| Crystal | Method | E − E_initial [eV] |
|---|---|---|
| Si: the Si(001) surface with 2 P and 4 H added, structure 987c8f | r²SCAN | -4.64 |